Ir2Ti2SiGe (P-6m2, hexagonal); r2SCAN meta-GGA; volume: 14.6 Å³/atom
Sb6S3Se2Te4 (Cm, monoclinic), freestanding sheet, 1 layer; HSEsol (remark: doubtful); ionization energy: 5.36 eV
Zr3Hf5Ti (P-62m, hexagonal); PET-OMAD-S (machine-learned potential); shear modulus (Hill average): 42.92 GPa; Young's modulus (Hill average): 113.0 GPa; highest zone-centre vibration of the computed cell: 176.8 cm⁻¹; energy of mixing from TiZr8 and TiHf8 in the P6/mmm structure: -11.47 meV/atom; Poisson's ratio (Hill average): 0.316; longitudinal speed of sound in a polycrystal: 3.884 km/s
Ga2TeS (Cm, monoclinic), Zn-on-Ga substitution (site 1 of 6), 1 in 18; PBEsol+D3 (remark: doubtful: it includes the strain energy of another functional's geometry); substitution energy: 0.53 eV
BiAu2AgCa4 (R-3m, rhombohedral); DFT (PBEsol); volume: 25.2 Å³/atom
Sn2GeSi2 (C2/m, monoclinic); vdW-DF3-opt1; density of states within about 0.2 eV of the Fermi level: 0.051 states/eV per atom
TiW2HfO8(001) (Immm, orthorhombic), 10.3 Å film; BEEF-vdW (remark: doubtful: it includes the strain energy of another functional's geometry); surface energy: 1.09 J/m2
Nb2SrBa3O9 (P-3m1, trigonal), Lu-on-Nb substitution, 1 in 4; TASK; theoretical widest gap near the Fermi level: 2.977 eV; theoretical gap between filled and empty levels: 0.236 eV
Li2AgI3 (Cmc21); WC (remark: doubtful: it includes the strain energy of another functional's geometry); formation energy: -1.02 eV/atom
Al2CaSe4(100) (I422, tetragonal), 11.2 Å film; WC; electron affinity: 3.44 eV
Co3Y2Ge(10-10) (P63/mmc, hexagonal), 13.4 Å film; DFT (PBEsol); net magnetic moment: 0.09 μB/atom
Ca4LaSe5, (001) film, about 15 Å thick ({100} on the underlying cubic axes); HSEsol+SOC; work function: 2.58 eV
CoGdSi3(100) (I4mm, tetragonal), 8.1 Å film; BEEF-vdW; density of states within about 0.2 eV of the Fermi level: 0.495 states/eV per atom; spin polarisation near the Fermi level: 1.05 %; largest spin moment on one atom: 6.742 μB
Sn2Hg2Ag4SeS3Te4 (Cm, monoclinic); vdW-DF-cx (remark: doubtful: it includes the strain energy of another functional's geometry); energy of mixing from Ag2HgSnSe2Te2 and Ag2HgSnS2Te2 in the Fmm2 structure: -0.650 meV/atom
Fe8Si7Ge (R3, rhombohedral); DFT (PBEsol); formation energy: -0.58 eV/atom
Ga7InN7As (Pm, monoclinic), neutral N vacancy (site 6 of 7), 32-atom cell; HSE06 hybrid DFT; density of states within about 0.4 eV of the Fermi level: 0.080 states/eV per atom
Sc4InAlN6 (P2/m), neutral O interstitial, 24-atom cell, from the pure elements; DFT-LDA (remark: doubtful: it includes the strain energy of another functional's geometry); formation energy: -0.68 eV
Nb2B3 (C2/c, monoclinic), Ga-on-B substitution (site 1 of 3), 1 in 30; DFT (PBEsol); substitution energy: 3.35 eV
RuB, film with its surfaces parallel to the (11-20) planes, about 7 Å thick, with Os for the outermost Ru; r2SCAN meta-GGA; density of states within about 0.2 eV of the Fermi level: 0.548 states/eV per atom
BaCaN4 (C2); r2SCAN meta-GGA; volume: 15.5 Å³/atom
Y3CuAg2 (P4/mmm); DFT (PBEsol); volume: 22.0 Å³/atom
InAg3(001) (Pmmn, orthorhombic), 10.2 Å film; TM (remark: doubtful: it includes the strain energy of another functional's geometry); surface energy: 1.01 J/m2
Ni5PdPt4 (P4/mmm, tetragonal); r2SCAN meta-GGA; density of states within about 0.2 eV of the Fermi level: 1.041 states/eV per atom; spin polarisation near the Fermi level: -66.42 %; largest spin moment on one atom: 0.953 μB
Li2TlI3 (P-4m2), Hg substituting for Tl, 1 in 4; optB86b-vdW (remark: doubtful); net spin moment of the cell: 0.332 μB; largest spin moment on one atom: 0.070 μB
HfBiCuS4 (Imma, orthorhombic), neutral Hf antisite on the Bi site, 28-atom cell; HSE06 hybrid DFT; theoretical widest gap near the Fermi level: 1.198 eV; theoretical gap between filled and empty levels: 0.000 eV
CrFe8Ge3 (C2), close pair; DFT (PBEsol); lattice constant a: 9.699 Å; lattice constant b: 8.769 Å; lattice constant c: 6.540 Å; shortest distance between the two Cr atoms: 2.381 Å
CuLaO3 (R-3c, rhombohedral), Pb-on-Cu substitution, 1 in 8; r²SCAN+SOC; density of states within about 0.4 eV of the Fermi level: 0.262 states/eV per atom
CuIr3Hf4 (Pmm2, orthorhombic), neutral Hf vacancy (next to 2 Hf and 7 Ir), 32-atom cell, from the pure elements; r2SCAN meta-GGA; formation energy: 4.26 eV
W2RhCo (I4/mmm); DFT (PBEsol); density of states within about 0.4 eV of the Fermi level: 0.604 states/eV per atom
Zr5CSb3 (P63/mcm, hexagonal), neutral Zr vacancy (17-fold site), 36-atom cell, from the pure elements; HSE06 hybrid DFT (remark: doubtful: it includes the strain energy of another functional's geometry); formation energy: 2.80 eV
Au5Sn (R32), Bi substituting for Sn, 1 in 4; rev-vdW-DF2; density of states within about 0.4 eV of the Fermi level: 0.302 states/eV per atom
NiIrMo2Ge2(001) (P-4m2, tetragonal), 12.6 Å film; r2SCAN meta-GGA; net magnetic moment: 0.29 μB/atom